| Crystal | Symmetry | System | Method | Remark | Result |
|---|---|---|---|---|---|
| Ni₅Cu₃In₄ | P3m1 | 4 GPa | r2SCAN meta-GGA | - | lattice constant a 4.225 Å; lattice constant c 10.52 Å; density 9.630 g/cm³; mean distance to the nearest neighbour 2.556 Å; shortest distance from Cu to its first shell of neighbours 2.503 Å; longest distance from Cu to its first shell of neighbours 3.040 Å |
| RuCo2NiIrAl5 | Amm2 | - | SOGGA | doubtful: it includes the strain energy of another functional's geometry | formation energy -0.7 eV/atom |
| LaAu₂AlO₄ | C2/m | - | SevenNet-l3i5 (machine-learned potential) | - | volume 15 Å³/atom |
| Li₃MgO | Pm-3m | - | DFT (PBEsol) | - | density of states within about 0.2 eV of the Fermi level 0.460 states/eV per atom |
| Co₄Ni₃Pd | P2/m | - | DFT (PBEsol) | - | formation energy 0.1 eV/atom |
| Ge3Hg3Se5Te | C2/m | - | BLYP | - | computed band gap 0.0 eV |
| SnPb₄S₂Te₃ | I4mm | +1.6% (001) biaxial strain | PET-OMAD-S (machine-learned potential) | - | energy relative to the unstrained cell 5.658 meV/atom; mean in-plane stress, positive in tension 1.799 GPa |
| Ta₈Sn | I4/mmm | - | r2SCAN+rVV10 | - | density of states within about 0.2 eV of the Fermi level 0.953 states/eV per atom |
| In3GaN2As2 | Pmm2 | - | LAK | doubtful: it includes the strain energy of another functional's geometry | formation energy -0.1 eV/atom |
| Ta2Nb2VC5 | R3m | +1.5% biaxial strain in the (0001) plane | r2SCAN meta-GGA | - | strain normal to the (0001) plane -1.084 % |
| zinc-blende Si₀.₅Sn₀.₅ | - | - | evGW0@r2SCAN | - | computed smallest direct gap 1.445 eV |
| H₈NC₃Cl | P2₁/c | +2.4% axial strain in the [010] direction | r2SCAN meta-GGA | without LO-TO splitting | highest zone-center phonon frequency 3143 cm-1 |
| MgMoF₆ | P6₃/mmc | - | PET-OMat-S (machine-learned potential) | - | volume 14 Å³/atom |
| LuTaSe₄ | P2/c | sheared by +5.4% between the [001] and [010] axes | r2SCAN meta-GGA | - | computed band gap 0.8 eV |
| Ti2W2Co2NiPt | Cmmm | -1% biaxial strain in the (001) plane | r2SCAN meta-GGA | - | longest distance from Pt to its first shell of neighbours 2.802 Å; strain normal to the (001) plane 1.270 % |
| Sr₃Al₃Si₂SbO₁₄ | P321 | +1.5% (0001) biaxial strain | DFT (PBEsol) | - | computed smallest direct gap 4.037 eV |
| SrRuCuZn | R3m | - | r2SCAN meta-GGA | - | bulk modulus 69 GPa |
| IrRu5 | Cmmm | at 3 GPa | r2SCAN meta-GGA | - | lattice constant a 3.790 Å; lattice constant b 11.36 Å; lattice constant c 3.789 Å; density 14.20 g/cm³; mean distance to the nearest neighbour 2.669 Å; shortest distance from Ru to its first shell of neighbours 2.664 Å |
| In₂Ga₂P₃As | Pm | +0.75% (001) biaxial strain | HSE06@PBE | - | computed band gap 0.9 eV |
| Hf₅Au₃ | P4/mmm | sheared by +4.5% between the [110] and [001] axes | BEEF-vdW | - | density of states within about 0.2 eV of the Fermi level 0.710 states/eV per atom |
| Sr₂RhPt₃Si₄ | P-4m2 | - | DFT (PBEsol) | - | formation energy -1.0 eV/atom |
| K2TeBrCl5 | I4mm | -2.4% uniaxial strain along [100] | DFT (PBEsol) | - | volume 29 Å³/atom |
| LaMn₂Si₂N | Cmmm | - | PBEsol+DMFT | - | largest lasting moment of a d shell in the paramagnet 2.014 μB; largest instantaneous moment of a d shell 2.608 μB |
| Ge₃SSe₃Te₂ | P3m1 | - | HSE06+D3(BJ) | doubtful: it includes the strain energy of another functional's geometry | formation energy -0.1 eV/atom |